optB88-vdW//rev-vdW-DF2 run on the reaction CH3C(CH2)CHC(CH2)(CH3)O* → dmpd* + O* on Ru(10-15), dmpd: 2,4-dimethylpentadienyl (remark: not checked against measurements) finished: reaction energy with each species adsorbed separately = -1.83 eV
ωB97M-V//r²SCAN+rVV10 run on methylated amorphous SiO2 (a model of SiOCH), with 2.8 Si-CH3 and 1.4 OH per nm², reaction [C2H3O2]* + Ru(EtCp)2 → EtCp* + [C2H3O2]Ru(EtCp) (Ru(EtCp)2 = bis(ethylcyclopentadienyl)ruthenium) at a full inhibitor layer of acetic acid (bound by AcOH + OH* → C2H3O2* + H2O; 0.7 per nm²), 1.45 nm² cell (remark: not checked against measurements; one patch of a glass that a learned potential made; the slab may have a lower form) finished: reaction energy between isolated reactants and isolated products = 2.83 eV
rev-vdW-DF2 run on RhCl(CO)₂* + AlI₃* → AlClI₃* + Rh(CO)₂* on RhAl(110) (Al/Rh termination) (remark: this method puts whole depositions too far uphill) finished: reaction energy with each species adsorbed separately = -0.33 eV
RPBE//rev-vdW-DF2 run on step c-[CCHCH₂CH₂CHCHCHCH](ad) → c-[CCHCH₂CHCHCHCHCH](ad) + H(ad) on the Si-terminated (011) facet of IrSi (b < a < c) (remark: not checked against measurements) finished: reaction energy with each species adsorbed separately = 0.32 eV